First-principles data

At the r2SCAN meta-GGA level, the molybdenum iron gallium nitride MoFe2GaN (P4/mmm) shows a magnetic moment on the molybdenum atom of -0.20 Bohr magnetons, a magnetic moment on the iron atom of 2.15 Bohr magnetons and a magnetic moment on the gallium atom of -0.07 Bohr magnetons.
According to r2SCAN meta-GGA, the yttrium tantalum niobium germanide Y2TaNbGe2 (P-4m2) has a magnetic moment on the yttrium atom of 0.23 Bohr magnetons, a magnetic moment on the tantalum atom of 0.05 Bohr magnetons and a magnetic moment on the niobium atom of 0.06 Bohr magnetons.
According to r2SCAN meta-GGA, Zr2Ti5Co2Ni (P4/mbm) has a magnetic moment on the zirconium atom of 0.10 Bohr magnetons, a magnetic moment on the cobalt atom of -0.49 Bohr magnetons and a magnetic moment on the nickel atom of 0.44 Bohr magnetons.
At the r2SCAN meta-GGA level, the barium bismuth magnesium oxide Ba2BiMgO6 (Fm-3m) shows a magnetic moment on the oxygen atom of 0.17 Bohr magnetons.